We ran r2SCAN+rVV10 on a freestanding (112)-oriented tetragonal ZrO2 (P42/nmc) thin film with a thickness of 8 cation layers (each surface loses 2 O per 37 Å² cell and gains 2 F per O lost, hkl referred to a 3.6 × 3.6 × 5.2 Å cell) (remark: not checked against measurements; the k-mesh can miss a band edge) and found that its bulk-referenced electron affinity (average of the two surfaces) is 4.87 eV.
When a free-standing (011) film of 8 cation layers cut from polar orthorhombic (Pca21) HfO2 (polar axis c, 1×2 cell, with 3 × (F⁻ added on the positive face and O replaced by F on the negative face) per 74 Å² cell) is calculated with r2SCAN+rVV10 (remark: not checked against measurements; it may have no barrier to the lower form; only metastable; the k-mesh can miss a band edge), the E_vac − E_CBM(bulk) at the positive polar face is 2.64 eV and the depth of the bulk conduction band minimum below the vacuum level of the negative polar face is 2.02 eV.
We ran HSE06 on r2SCAN+rVV10 geometries on a freestanding Hf0.5Zr0.5O2 membrane with (011) faces and 8 cation layers, derived from the monoclinic P21/c polymorph (interleaved Hf and Zr planes, both faces modified with 3 NH-for-O replacement(s) each per 38 Å² cell) (remark: not checked against measurements; sensitive to the arrangement of H; the k-mesh can miss a band edge) and found that its EEA from the bulk CB edge on the high-vacuum-level side of the film is 0.89 eV and its electron affinity χ of the lower-E_vac face, referenced to the bulk conduction band minimum is 0.86 eV.